Computed values

vanadium dichloride [Pnn2] | r²SCAN+U+rVV10 | formation energy per atom -1.6 eV per atom; vs observed: VCl2 (P-3m1): formation enthalpy -452 kJ/mol (298 K)
cubic Pb2ScTaO6 [Fm-3m] | HSE06 hybrid DFT | formation energy per atom -2.4 eV per atom
caesium hexafluorozirconate [Fm-3m] | r²SCAN0 | formation energy per atom -3.7 eV per atom
sodium lithium lanthanum bromide Na3LiLaBr5 [R3m] | HSEsol | formation energy per atom -1.6 eV per atom
calcium zirconium oxide CaZrO2 [P63/mmc] | r²SCANh | formation energy per atom -3.0 eV per atom
PbP2O6 [P-1] | r²SCAN+rVV10 | formation energy per atom -2.2 eV per atom
molybdenum hydride Mo9H11 [R-3m] | r2SCAN meta-GGA | formation energy per atom 0.0 eV per atom
cesium niobium chloride CsNbCl3 [P63/mmc] | r²SCAN+rVV10 | formation energy per atom -1.8 eV per atom
ScCuSn intermetallic [F-43m] | r2SCAN meta-GGA | formation energy per atom -0.6 eV per atom
Ca5Pt3 [I4/mcm], no spin | r2SCAN meta-GGA | formation energy per atom -0.8 eV per atom
La2CdO2Se2 [P42/nmc] | GGA-PBE | formation energy per atom -2.4 eV per atom
radium bismuth tantalum oxide Ra2BiTaO6 [Cm] | HSE06 hybrid DFT | formation energy per atom -2.5 eV per atom